With r2SCAN+rVV10 on rev-vdW-DF2 geometries, we obtain for an ordered monolayer of the phosphonic acid C18H39O3P (R-PO(OH)2 → RPO3H* + ½ H2, R = octadecyl) on bare Cu(111) substrate (grafting density 5.21 molecules/nm², 2 per simulation cell) (remark: this kind of calculation missed its lab check; such changes were mostly too negative) a work function change upon coating of -1.10 eV.
With optB88-vdW on rev-vdW-DF2 geometries, we obtain for an ordered monolayer of the thiol C11H22S (R-SH → RS* + H*, R = undec-10-enyl, H* on a surface anion) on bare (101) surface of anatase TiO2 (grafting density 3.45 molecules/nm², 2 per simulation cell) (remark: this kind of calculation missed its lab check; such changes were mostly too negative; protons moved, so the layer isn't quite the equation's product) a WF shift vs. uncoated substrate (flat-band vacuum-level step) of -1.36 eV.
Calculations on an ordered monolayer of the thiol C11H24OS (R-SH → RS* + H*, R = 11-hydroxyundecyl, H* on a surface anion) on bare monoclinic HfO2(-111) (2.29 molecules per nm², 1 per cell) with r2SCAN+rVV10 on rev-vdW-DF2 geometries (remark: this kind of calculation missed its lab check; such changes were mostly too negative) yield a WF shift vs. uncoated substrate (flat-band vacuum-level step) of -1.37 eV.
With BEEF-vdW on rev-vdW-DF2 geometries, we obtain for an ordered monolayer of the sulfonic acid C12H26O3S (R-SO3H → RSO3* + H*, R = dodecyl, H* on a surface anion) on bare α-Al2O3(0001) (2.56 molecules per nm², 1 per cell) (remark: this kind of calculation missed its lab check; such changes were mostly too negative) a WF shift vs. uncoated substrate (flat-band vacuum-level step) of -0.24 eV.
Calculations on an ordered monolayer of the amine C4H11N (R-NH2 → RNH2*, R = butyl) on bare Mo(110) substrate (grafting density 4.77 molecules/nm², 1 per simulation cell) with BEEF-vdW on rev-vdW-DF2 geometries (remark: this kind of calculation missed its lab check; such changes were mostly too negative) yield a work function change upon coating of -2.57 eV.
Calculations on an ordered monolayer of the carboxylic acid C11H5F17O2 (R-COOH → RCOO* + H*, R = 1H,1H,2H,2H-perfluorodecyl, H* on a surface anion) on unmodified WO3(001) in the monoclinic phase (grafting density 3.69 molecules/nm², 2 per simulation cell) with optB88-vdW on rev-vdW-DF2 geometries (remark: this kind of calculation missed its lab check; such changes were mostly too negative; protons moved, so the layer isn't quite the equation's product) yield a WF shift vs. uncoated substrate (flat-band vacuum-level step) of -0.62 eV.
With rev-vdW-DF2, we obtain for an ordered monolayer of the phosphonic acid C4H11O3P (R-PO(OH)2 → RPO3H* + ½ H2, R = butyl) on bare W(110) substrate (grafting density 4.72 molecules/nm², 1 per simulation cell) (remark: this kind of calculation missed its lab check; such changes were mostly too negative) a work function change upon coating of -3.17 eV.
With optB88-vdW on rev-vdW-DF2 geometries, we obtain for an ordered monolayer of the phosphonic acid C6H7O3P (R-PO(OH)2 → RPO3H* + ½ H2, R = phenyl) on bare Ru(0001) substrate (grafting density 3.97 molecules/nm², 2 per simulation cell) (remark: this kind of calculation missed its lab check; such changes were mostly too negative; noisy by about 0.05 eV) a work function change upon coating of -2.62 eV.
With BEEF-vdW on rev-vdW-DF2 geometries, we obtain for an ordered monolayer of the alkene C14H12 (Si-H* + R-CH=CH2 → Si-CH2CH2R*, R = biphenyl-4-yl) on Si(111), with one H on each top Si atom (3.13 molecules per nm², 2 per cell) (remark: this kind of calculation missed its lab check; such changes were mostly too negative) a WF shift vs. uncoated substrate (flat-band vacuum-level step) of -0.36 eV.
Calculations on an ordered monolayer of the carboxylic acid C3H6O2 (R-COOH → RCOO* + H*, R = ethyl, H* on a surface anion) on unmodified ZrO2(-111) in the monoclinic phase (grafting density 2.25 molecules/nm², 1 per simulation cell) with r2SCAN+rVV10 on rev-vdW-DF2 geometries (remark: this kind of calculation missed its lab check; such changes were mostly too negative) yield a WF shift vs. uncoated substrate (flat-band vacuum-level step) of -1.48 eV.
With BEEF-vdW on rev-vdW-DF2 geometries, we obtain for an ordered monolayer of the silanetriol C7H10O3Si (O-H* + R-Si(OH)3 → O-Si(OH)2R* + H2O, R = benzyl) on α-cristobalite SiO2(101) slab with a single-silanol surface coverage of 4.9 per nm² (grafting density 4.9 molecules/nm², 2 per simulation cell) (remark: this kind of calculation missed its lab check; such changes were mostly too negative; the silanes aren't cross-linked) a WF shift vs. uncoated substrate (flat-band vacuum-level step) of -0.02 eV.